Calculated properties

According to PBE, InAl2PAs2 [Imm2] (-1.2% biaxial strain in the (010) plane) has a lowest optical phonon frequency at Γ (imaginary shown as negative) of 75.53 cm⁻¹, an average ε$_∞$ of 10.11 and a mean long-wavelength refractive index of 3.180.

At the MACE-MPA-0 (machine-learned potential) level, Si5C4Ge [I-4m2] shows a lowest optical phonon frequency at Γ (imaginary shown as negative) of 112.5 cm⁻¹.

At the PET-OMAD-S (machine-learned potential) level, CuPt-ordered InGaAs2 [R3m] (+1% biaxial strain in the (0001) plane) shows a lowest optical phonon frequency at Γ (imaginary shown as negative) of 45.31 cm⁻¹.

According to PBEsol, LaAg$_2$ [P6/mmm] has a lowest optical phonon frequency at Γ (imaginary shown as negative) of 76.07 cm⁻¹.